| formula | method | distance to the nearest Pd atom (at the easiest hop's saddle) [Å] | height above the clean surface's outermost atom (at the easiest hop's saddle) [Å] | Bader charge (at the easiest hop's saddle) [e] | magnitude of its Hirshfeld spin moment (at the easiest hop's saddle) [μB] |
|---|---|---|---|---|---|
| single Zr atom adsorbed on Pd(111) | PBEsol | 2.33 | 1.68 | 1.40 | 0.00 |